{"compound": "β-TaNO", "system": "Au-on-Ta substitution, 1 in 8", "method": "DFT (PBEsol)", "energy of substitution [eV]": 10.2}
{"compound": "TiPtS2Se2", "space_group": "Pm", "system": "Sb substituting for Se (next to 1 Pt and 2 Ti), 1 in 8", "method": "rVV10", "energy of substitution [eV]": 1.0}
{"compound": "Fe-Co-Pt compound FeCo3Pt4", "space_group": "I4/mmm", "system": "Mn-on-Co substitution (next to 4 Co and 8 Pt), 1 in 12", "method": "r2SCAN meta-GGA", "remark": "doubtful: it includes the strain energy of another functional's geometry", "energy of substitution [eV]": -1.2}
{"compound": "tantalum gallium phosphide Ta4GaP", "space_group": "P4/mcc", "system": "Pb-on-Ga substitution, 1 in 4", "method": "r2SCAN meta-GGA", "energy of substitution [eV]": 3.2}
{"compound": "Zr-Mo-Zn compound ZrMoZn4", "space_group": "F-43m", "system": "Nb-on-Mo substitution, 1 in 4", "method": "HSE06 hybrid DFT", "energy of substitution [eV]": -0.2}
{"compound": "In3GaAs3Sb", "space_group": "Pmm2", "system": "Si-on-As substitution (next to 2 Ga and 2 In), 1 in 12", "method": "DFT-LDA", "remark": "doubtful: it includes the strain energy of another functional's geometry", "energy of substitution [eV]": 1.1}
{"compound": "rutile RuO2", "system": "Br-on-O substitution, 1 in 16", "method": "r2SCAN meta-GGA", "energy of substitution [eV]": 4.0}
{"compound": "rock-salt MgO", "system": "Cr-on-Mg substitution, 1 in 27", "method": "r2SCAN meta-GGA", "energy of substitution [eV]": 3.0}
{"compound": "2H-MoTe2", "system": "Y-on-Mo substitution, 1 in 8", "method": "HSE06 hybrid DFT", "remark": "doubtful: it includes the strain energy of another functional's geometry", "energy of substitution [eV]": 0.1}
{"compound": "Y-Pd-Ag compound Y2PdAg", "space_group": "Fm-3m", "system": "Zn-on-Ag substitution, 1 in 8", "method": "r²SCAN+SOC", "remark": "doubtful: it includes the strain energy of another functional's geometry", "energy of substitution [eV]": -0.1}
{"compound": "ZrTe3", "space_group": "P21/m", "system": "I substituting for Te (site 1 of 3), 1 in 24", "method": "vdW-DF3-opt1", "energy of substitution [eV]": -0.5}
{"compound": "Ti3B4", "space_group": "C2/m", "system": "Na substituting for Ti (7-fold site), 1 in 15", "method": "HSE06 hybrid DFT", "energy of substitution [eV]": 5.5}
{"compound": "rubidium potassium zinc germanide Rb3KZn2Ge2", "space_group": "Pm", "system": "Sr-on-Rb substitution (site 3 of 3), 1 in 12", "method": "DFT (PBEsol)", "energy of substitution [eV]": -0.2}
{"compound": "Si6C", "space_group": "R3m", "system": "Al substituting for C (site 1 of 2), 1 in 8", "method": "r²SCAN+SOC", "remark": "doubtful: it includes the strain energy of another functional's geometry", "energy of substitution [eV]": -0.8}
{"compound": "Ta-Nb-W-Co compound TaNbWCo9", "space_group": "C2", "system": "Ti-on-Nb substitution, 1 in 4", "method": "DFT (PBEsol)", "remark": "doubtful: it relaxed to a cell whose proportions differ from the given one's by over 8%", "energy of substitution [eV]": -0.5}
{"compound": "Ag2HgGeSSe3", "space_group": "Cm", "system": "Bi-on-Ge substitution, 1 in 4", "method": "MS0", "remark": "doubtful: it includes the strain energy of another functional's geometry", "energy of substitution [eV]": 1.1}
{"compound": "tin zinc sulfide SnZnS2", "system": "In-on-Zn substitution in a sheet, 1 in 8", "method": "AM05", "energy of substitution [eV]": 0.8}
{"compound": "1T-NbS2", "system": "Li-on-Nb substitution, 1 in 9", "method": "BEEF-vdW", "energy of substitution [eV]": 1.2}
{"compound": "L12 TaRh3", "space_group": "Pm-3m", "system": "Mn-on-Rh substitution, 1 in 24", "method": "HSE06 hybrid DFT", "energy of substitution [eV]": 0.8}
{"compound": "M-type GdTaO4", "space_group": "C2/c", "system": "W substituting for Gd, 1 in 4", "method": "HSE06 hybrid DFT", "energy of substitution [eV]": 8.2}
{"compound": "chalcopyrite ZnSnAs2", "space_group": "I-42d", "system": "Ga substituting for Sn, 1 in 8", "method": "MACE-MPA-0 (machine-learned potential)", "energy of substitution [eV]": -0.3}
{"compound": "ilmenite CdSnO3", "space_group": "R-3", "system": "Br substituting for O, 1 in 24", "method": "r2SCAN meta-GGA", "energy of substitution [eV]": 3.8}
{"compound": "Nb14MoRh", "space_group": "P4/mmm", "system": "Zr substituting for Nb (site 1 of 5), 1 in 28", "method": "r²SCAN+SOC", "remark": "doubtful: it includes the strain energy of another functional's geometry", "energy of substitution [eV]": 0.5}
{"compound": "Hg4Zn3Se2Te5", "space_group": "Cm", "system": "Ga-on-Hg substitution (site 3 of 4), 1 in 12", "method": "HSE06 hybrid DFT", "remark": "doubtful: it includes the strain energy of another functional's geometry", "energy of substitution [eV]": 0.0}
{"compound": "palladium nickel silicide PdNi2Si3", "space_group": "P4mm", "system": "Sn-on-Si substitution (site 1 of 6), 1 in 24", "method": "MS-B86bl", "remark": "doubtful: it includes the strain energy of another functional's geometry", "energy of substitution [eV]": 1.1}
{"compound": "Co-Ag-Al compound CoAg2Al2", "space_group": "R3m", "system": "Pt-on-Co substitution, 1 in 7", "method": "PET-OMat-S (machine-learned potential)", "energy of substitution [eV]": -1.5}
{"compound": "BaSrAg2Te2F2", "space_group": "P4mm", "system": "Cl-on-F substitution, 1 in 8", "method": "PET-MAD-S 1.6 (machine-learned potential)", "energy of substitution [eV]": 2.7}
{"compound": "Mg-Ir-Cu compound Mg4IrCu", "space_group": "I422", "system": "Ag-on-Mg substitution, 1 in 32", "method": "MACE-MPA-0 (machine-learned potential)", "energy of substitution [eV]": 0.5}
{"compound": "palladium copper boride Pd6Cu2B", "space_group": "Fm-3m", "system": "Li-on-Pd substitution, 1 in 24", "method": "r²SCAN+rVV10", "remark": "doubtful", "energy of substitution [eV]": -0.3}
{"compound": "palladium telluride PdTe", "space_group": "R-3m", "system": "As-on-Te substitution, 1 in 14", "method": "rVV10", "energy of substitution [eV]": 0.4}
{"compound": "yttrium scandium indium nitride YScInN3", "space_group": "Pmmn", "system": "Ge-on-In substitution, 1 in 8", "method": "DFT (PBEsol)", "energy of substitution [eV]": 1.2}
{"compound": "Cd3Zn2SeTe4", "space_group": "F222", "system": "Sb-on-Te substitution (next to 2 Cd and 2 Zn), 1 in 12", "method": "r2SCAN meta-GGA", "energy of substitution [eV]": 1.8}